{"formula": "Ti2Rh3Cu", "case": "slab cut parallel to the (10-10) plane, film thickness ~7 Å, {211}-oriented with respect to the parent cubic axes, Mn in place of the outermost Cu", "xc": "BEEF-vdW", "N(E) within ~0.2 eV of E_F [states/eV per atom]": 0.857, "spin polarization near the Fermi level [%]": -10.19, "maximum local spin moment [μ_B]": 3.967}
{"formula": "In2Al2N3P", "sg": "P3m1", "xc": "r2SCAN", "N(E) within ~0.2 eV of E_F [states/eV per atom]": 0.135}
{"formula": "CoPtNi2 (100)", "sg": "I-4m2", "case": "t_film = 7.2 Å", "xc": "HISS", "remark": "doubtful: the cells may be in different spin or electronic states, so their differences needn't come from the stated change", "N(E) within ~0.2 eV of E_F [states/eV per atom]": 0.169, "spin polarization near the Fermi level [%]": 24.68, "maximum local spin moment [μ_B]": 2.568}
{"formula": "FePt2", "case": "slab cut parallel to the (10-10) plane, approximately 15 Å thick, with Mn on the outermost Fe sites", "xc": "PBEsol", "N(E) within ~0.2 eV of E_F [states/eV per atom]": 0.715, "spin polarization near the Fermi level [%]": -29.92, "maximum local spin moment [μ_B]": 4.012}